DFT results

crystal, space group, system, theory, unit cell dimension a [Å], lattice parameter b [Å], cell parameter along the c axis [Å], ⟨d⟩ from the doped site to its 6 NNs [Å], ΔV_atom/V_atom [%]
Ba2 Bi1 Nb1 O6, C2/m, "Sn substitutional on Bi (Sn_Bi), 1-in-4 replacement", r2SCAN meta-GGA, 10.43, 6.024, 6.086, 2.261, -1.223